Computed values

Crystal	Space group	Case	Theory	Work function [eV]
Zr₆CuAs₂ (101̄0)	P6̄2m, hexagonal	19.2 Å thick	DFT (LDA)	3.9